First-principles data

formula	system	method	remark	result
reaction iPr-amd* → CH3CH(CH3)NC(CH3)NC(CH3)CH3* + H* on Al/Cu-terminated θ-CuAl2(101)	iPr-amd: N,N'-diisopropylacetamidinate	r2SCAN+rVV10//rev-vdW-DF2	the same calculation in rev-vdW-DF2 missed its lab check; the barrier may be too low, as DFT didn't follow the whole path	activation barrier relative to the adsorbed reactant 1.29 eV
the reaction CoCl2* → CoCl* + Cl* on Si-terminated CoSi2(111) precovered with 5.4 Co per nm²	1.12 nm² cell	optB88-vdW//rev-vdW-DF2	the same calculation in rev-vdW-DF2 missed its lab check on clean surfaces' barriers	activation barrier relative to the adsorbed reactant 0.44 eV; reverse activation barrier from the separately adsorbed products 0.27 eV; transition-state level on the energy profile, with the gas-phase reactant as zero -3.39 eV; change in apparent activation energy relative to the clean surface, both measured from the gas phase -0.28 eV
decomposition of surface-bound CH2CHCHC to surface-bound CHCHCHC and hydrogen adatom on Rh(100)	-	RPBE//rev-vdW-DF2	-	activation barrier relative to the adsorbed reactant 0.41 eV
reaction Ti(N(CH3)2)2Cl2* → Ti(N(CH3)2)2Cl* + Cl* on Al-terminated Al3Ti(110) precovered with 8.6 C per nm²	cell cross-section 1.4 nm^2	optB88-vdW//rev-vdW-DF2	the same calculation in rev-vdW-DF2 missed its lab check on clean surfaces' barriers; the surface itself rearranges; the layer rearranges into a lower form than its reference; it may split as it lands; the layer has a lower arrangement that the search missed; the barrier may be too high, as the path starts above the reactants' lowest state; counts from the reactant's rearranged layer; may include a further rebuilding of the surface; the barrier may be too low, as DFT didn't follow the whole path	activation barrier relative to the adsorbed reactant 0.57 eV
elementary step cyclo[CH2CH2CH2CH2CH2CH]* → cyclo[CH2CH2CH2CH2CHCH]* + H* on the Ir(100) surface	-	rev-vdW-DF2	this method missed its lab check	activation barrier relative to the adsorbed reactant 0.34 eV
reaction RuF* → Ru* + F* on Ru/Si-terminated CsCl-type RuSi(110) precovered with 14.4 Ru per nm²	cell cross-section 0.97 nm^2	r2SCAN+rVV10//rev-vdW-DF2	the same calculation in rev-vdW-DF2 missed its lab check on clean surfaces' barriers; the surface itself rearranges; the program warned about an electronic state	activation barrier relative to the adsorbed reactant 0.74 eV; reverse activation barrier from the separately adsorbed products 0.97 eV; change in apparent activation energy relative to the clean surface, both measured from the gas phase -2.10 eV
elementary step MoO2I2* → MoO2I* + I* on Zn-covered Mo(110) with 14.3 preadsorbed Zn atoms per nm²	cell cross-section 1.12 nm^2	optB88-vdW//rev-vdW-DF2	the same calculation in rev-vdW-DF2 missed its lab check on clean surfaces' barriers; an adsorbed state may be short-lived; it may split as it lands	activation barrier relative to the adsorbed reactant 0.02 eV
the reaction HCHO* → HCO* + H* on Ru(0001) precovered with 2.5 acac per nm²	1.59 nm² cell, acac: acetylacetonate	rev-vdW-DF2	this method missed its lab check on clean surfaces' barriers	activation barrier relative to the adsorbed reactant 0.39 eV
reaction Al(CH3)* → Al* + CH3* on Al-terminated Al3Ta(110) precovered with 9.3 C per nm²	cell cross-section 1.4 nm^2	optB88-vdW//rev-vdW-DF2	the same calculation in rev-vdW-DF2 missed its lab check on clean surfaces' barriers; the surface itself rearranges; the layer rearranges into a lower form than its reference; the layer has a lower arrangement that the search missed; counts from the reactant's rearranged layer; the top may be too high, as its layer is in a higher form than the reactant's; the search may have missed a lower arrangement of the layer; may include a further rebuilding of the surface	activation barrier relative to the adsorbed reactant 0.10 eV
elementary step Al(CH3)2ClF* → Al(CH3)2F* + Cl* on D0₂₃-type ZrAl3(110) with Al termination	-	RPBE//rev-vdW-DF2	the barrier may be too low, as DFT didn't follow the whole path	activation barrier relative to the adsorbed reactant 0.68 eV
surface dissociation step AlHCl* + * → AlH* + Cl* on Al/Ru-terminated RuAl(110)	-	optB88-vdW//rev-vdW-DF2	the same calculation in rev-vdW-DF2 missed its lab check	activation barrier relative to the adsorbed reactant 0.80 eV
cleavage of CH3C(CH2)CH2* into CH3C(CH)CH2* and H* on Al/Cu-terminated η2-CuAl(001) (setting with b shortest and a longest)	-	optB88-vdW//rev-vdW-DF2	the same calculation in rev-vdW-DF2 missed its lab check	activation barrier relative to the adsorbed reactant 1.29 eV